Calculated properties

PET-OMAD-S+D3(BJ) (machine-learned potential) gives NaHf2N3 (P-3m1) a bulk modulus B of 149 GPa.

GGA-PBEsol gives CoCs5O2S (P4/mmm) a bulk modulus B of 22 GPa.

r2SCAN meta-GGA gives silver sulfide (Cmcm) a bulk modulus B of 35 GPa.

PET-OMAD-S (machine-learned potential) gives MoPd3Se6Te2 (P1) a bulk modulus B of 60 GPa.

PET-OMat-S (machine-learned potential) gives CaCrMnP2 (I-4m2) a bulk modulus B of 55 GPa.

GGA-PBEsol predicts that IrSbTe (P2_1/c) has a bulk modulus B of 132 GPa.

PET-OMat-S (machine-learned potential) predicts that MgLuCu2 (Fm-3m) has a bulk modulus B of 70 GPa.

PET-OMat-S (machine-learned potential) gives Al3Cr2Mn4 (P-3m1) a bulk modulus B of 148 GPa.

optPBE-vdW gives Zn2SiSe4 (Fd-3m) a bulk modulus B of 62 GPa.

MACE-MPA-0 (machine-learned potential) gives Np2Pt2Tl (P4/mbm) (remark: not the ground state) a bulk modulus B of 104 GPa.

PET-OMat-S (machine-learned potential) predicts that O4PbW (P2_13) has a bulk modulus B of 27 GPa. As measured, O4PbW (I41/a) has a bulk modulus of 67 GPa.

r2SCAN meta-GGA predicts that Co2GaGe (Fm-3m) has a bulk modulus B of 180 GPa.

HSE06 hybrid DFT gives Mg5RhCu (P4/mmm) (on the lattice of Mg5RhAg) a bulk modulus B of 49 GPa.

PET-MAD-S 1.6 (machine-learned potential) predicts that MgSb2Sn2 (R-3m) has a bulk modulus B of 42 GPa.

GGA-PBEsol gives AuBi8Rh2Zn (I4/mmm) a bulk modulus B of 80 GPa.

GGA-PBEsol gives ScTi2As (Cmcm) a bulk modulus B of 114 GPa.

SG4 predicts that Ba5Bi2OSe (P4/mmm) has a bulk modulus B of 35 GPa.

PET-OMAD-S (machine-learned potential) gives Cd3S2Se (C2/c) a bulk modulus B of 72 GPa.

GGA-PBEsol gives RhPtAl2 (P4/mmm) a bulk modulus B of 210 GPa.

PET-MAD-S 1.6+D3(BJ) (machine-learned potential) predicts that CdHg2Zn2Se5 (R3m) (R3m order with 12% unlike pairs) has a bulk modulus B of 54 GPa.

SevenNet-0 (machine-learned potential) predicts that Ir3RuTe8 (R-3) has a bulk modulus B of 122 GPa.

DFT-LDA predicts that Co2Fe9Pd (P4/mmm) has a bulk modulus B of 227 GPa.

r2SCAN meta-GGA predicts that O6SrTeZr (P312) has a bulk modulus B of 96 GPa.

SevenNet-0 (machine-learned potential) gives Al4As4Bi3In3 (R3m) a bulk modulus B of 42 GPa.